DFT results

| crystal | symmetry | method | remark | energy of mixing from BaScAgS2Se and BaScAgS2Te in the Cmcm structure [meV/atom] |
|---|---|---|---|---|
| Ba2Sc2Ag2S4TeSe | Amm2 | SevenNet-0 (machine-learned potential) | doubtful: the cell and its end members may not have kept one structure | 3.940 |